{"formula": "AgFe₅Ge₂", "sg": "Pn3̄m, no. 224", "case": "long dopant–dopant distance", "xc": "HSE06", "remark": "doubtful: it includes the strain energy of another functional's geometry", "binding energy Eb of the defect pair (negative for attraction) [eV]": 1.410}
{"formula": "NiAs-type CuSn", "xc": "AM05", "density of states N(E) averaged over approximately EF ± 0.4 eV [states/eV per atom]": 0.341}
{"formula": "NbMoSe3Te", "sg": "Pmn21", "case": "sheet, 1 layer", "xc": "r2SCAN+rVV10", "remark": "doubtful", "electron work function [eV]": 5.61}
{"formula": "Ti4NbNi3Ge4", "sg": "Pm", "xc": "r²SCAN", "lattice parameter a [angstrom]": 6.439, "b [angstrom]": 3.651, "lattice parameter c [angstrom]": 7.461}
{"formula": "Tl2MnSnTe4", "sg": "I-42m", "case": "neutral Te-on-Sn antisite, 32-atom cell", "xc": "PBEsol", "remark": "not the ground state", "M_tot per cell [Bohr magnetons]": 19.92, "highest spin moment of any atom [Bohr magnetons]": 4.242}
{"formula": "NbSeI", "sg": "F4̄3m, no. 216", "case": "(110) slab, slab thickness = 9.4 Å", "xc": "r2SCAN+SOC", "CBM depth below vacuum [eV]": 4.90}
{"formula": "SnSc₂MgN₄", "sg": "Pmm2, no. 25", "case": "neutral Vac_Sc (site 2 of 2), 32-atom host supercell", "xc": "r2SCAN+D3(BJ)-ATM", "remark": "doubtful: the moment doesn't fit the electron count, so bands are partly filled on this k-mesh", "M_tot per cell [Bohr magnetons]": 2.894, "highest spin moment of any atom [Bohr magnetons]": 0.654}
{"formula": "Sn₂Cu₂Pr", "sg": "P4/nmm, no. 129", "case": "(100) slab, slab thickness = 4.4 Å", "xc": "PBEsol+SOC", "total magnetic moment per atom [μ_B/atom]": 0.45}
{"formula": "Ni3Se4O10Cl2", "sg": "C2/m", "case": "Bi substituting for Se, 1 in 8", "xc": "r²SCAN", "remark": "not the ground state", "lattice parameter a [angstrom]": 7.455, "b [angstrom]": 13.75, "lattice parameter c [angstrom]": 5.618, "mean distance between the dopant and its 3 nearest neighbours [angstrom]": 2.117, "change in average atomic volume [%]": 0.040}
{"formula": "Fe5Si", "sg": "P4/mmm", "xc": "PBEsol", "density of states N(E) averaged over approximately EF ± 0.4 eV [states/eV per atom]": 1.000, "spin polarisation of the electronic states near the Fermi level [%]": 29.75, "highest spin moment of any atom [Bohr magnetons]": 2.377}
{"formula": "manganese aluminum germanide", "sg": "Pnma, no. 62", "case": "neutral Vac_Al, 24-atom host supercell", "xc": "PBEsol+DMFT", "highest long-lived on-site d-electron moment in the paramagnetic (PM) phase [Bohr magnetons]": 1.725, "largest instantaneous d-shell moment m_inst [Bohr magnetons]": 2.518}
{"formula": "Nb3MoRu", "sg": "Cmcm", "case": "(001) surface, 9.0 Å film", "xc": "vdW-DF-cx", "remark": "doubtful: it includes the strain energy of another functional's geometry", "specific surface energy [J/m^2]": 3.00}
{"formula": "SnAu₃Mg₂Sr₃", "sg": "Amm2, no. 38", "case": "(110) slab, slab thickness = 8.2 Å", "xc": "HSE06", "electron work function [eV]": 2.88}
{"formula": "lutetium cobaltite perovskite", "case": "(100) slab, slab thickness = 10.8 Å", "xc": "PBEsol", "specific surface energy [J/m^2]": 1.68}
{"formula": "vanadium(III) oxyfluoride", "sg": "P4₁2₁2, no. 92", "xc": "r2SCAN+D3(BJ)-ATM", "total magnetic moment per atom [μ_B/atom]": 0.67}
{"formula": "C15 YbFe2", "sg": "Fd-3m", "case": "neutral H interstitial, 24-atom cell", "xc": "r²SCAN", "remark": "4f moments left out", "density of states N(E) averaged over approximately EF ± 0.4 eV [states/eV per atom]": 0.962, "spin polarisation of the electronic states near the Fermi level [%]": -56.40, "M_tot per cell [Bohr magnetons]": 34.86, "highest spin moment of any atom [Bohr magnetons]": 2.447}
{"formula": "Al₅Zn₃", "sg": "R3̄m, no. 166", "xc": "LDA", "formation energy from the elements [eV atom⁻¹]": 0.03}
{"formula": "Ru4Rh5", "sg": "I4/mmm", "case": "Fe substituting for Rh (next to 8 Rh and 4 Ru), 1 in 15", "xc": "SOGGA", "remark": "doubtful: it includes the strain energy of another functional's geometry", "substitution energy E_sub [eV]": 0.36}
{"formula": "Ga2SiS", "sg": "I-42d", "xc": "HSE06", "stiffness matrix element C44 [GPa]": 50.50, "Poisson's ratio (Hill)": 0.265, "polycrystalline longitudinal sound velocity [km/s]": 5.738, "aggregate shear-wave velocity VS [km/s]": 3.245, "Debye temperature from elastic constants [K]": 385.4}
{"formula": "silicon diselenide", "sg": "P2₁/c, no. 14", "xc": "HSE06", "calculated largest energy gap near the Fermi level [eV]": 3.289, "calculated energy gap between occupied and unoccupied states [eV]": 3.289, "lab value": "SiSe2 (phase not stated): band gap = 2.4 eV"}
{"formula": "AuCu2Sn", "sg": "Amm2", "xc": "SCAN", "remark": "doubtful: it includes the strain energy of another functional's geometry", "formation energy from the elements [eV atom⁻¹]": 0.01}
{"formula": "In₅PtCa", "sg": "P4/mmm, no. 123", "xc": "HSE06", "density of states N(E) averaged over approximately EF ± 0.4 eV [states/eV per atom]": 0.295}
{"formula": "NdAl3B4O12", "sg": "R32", "case": "neutral B-on-Al antisite, 40-atom cell", "xc": "PBEsol", "average outward displacement of the defect's nearest neighbors [angstrom]": 0.033, "max. displacement of host atoms [angstrom]": 0.332}
{"formula": "InZnIr₄Sc₈", "sg": "C2/m, no. 12", "xc": "PET-OMat-S (machine-learned potential)", "G_VRH [GPa]": 33.82, "E_VRH [GPa]": 91.76, "ω_max(Γ) of the simulation cell [cm^-1]": 283.0, "ΔH_mix relative to Sc₄Ir₂In (R3̄m) and Sc₄Ir₂Zn (R3̄m) [meV atom⁻¹]": 5.906, "Poisson's ratio (Hill)": 0.356, "polycrystalline longitudinal sound velocity [km/s]": 4.396}
{"formula": "kesterite-type ZnCu₂GeTe₄", "case": "Rh_Cu (site 2 of 2), 1 out of 8", "xc": "HSE06", "calculated energy gap between occupied and unoccupied states [eV]": 0.000}
{"formula": "Ga₄In₄Se₇Te", "sg": "Pm, no. 6", "case": "neutral Ga_In (site 1 of 4), supercell size: 32 atoms, reference: pure elements", "xc": "HSE06+D3(BJ)", "remark": "doubtful: it includes the strain energy of another functional's geometry", "formation energy E_f [eV]": -0.13}
{"formula": "MnCo3", "sg": "P-6m2", "xc": "r²SCAN", "remark": "doubtful; without LO-TO splitting", "maximum zone-center phonon frequency (no LO-TO splitting) [cm^-1]": 292}
{"formula": "Ta4VMoC4", "sg": "P-1", "case": "Zr substituting for Ta (site 2 of 2), 1 in 12", "xc": "r2SCAN+SOC", "remark": "doubtful: it includes the strain energy of another functional's geometry", "substitution energy E_sub [eV]": -0.14}
{"formula": "6H-perovskite Ru₂CaBa₃O₉", "case": "Mo_Ru, 1 out of 4", "xc": "r²SCAN", "remark": "not the ground state", "lattice parameter a [angstrom]": 5.928, "lattice parameter c [angstrom]": 14.35, "mean distance between the dopant and its 6 nearest neighbours [angstrom]": 1.953, "change in average atomic volume [%]": 0.746}
{"formula": "CdHg2S2Se", "sg": "Cmc21", "xc": "r²SCAN", "formation energy from the elements [eV atom⁻¹]": -0.42}
{"formula": "SnTi₃", "sg": "Pm3̄m, no. 221", "xc": "LDA", "density of states N(E) averaged over approximately EF ± 0.4 eV [states/eV per atom]": 1.548}
{"formula": "YScGa", "sg": "Pnma", "xc": "LDA", "density of states N(E) averaged over approximately EF ± 0.4 eV [states/eV per atom]": 1.044}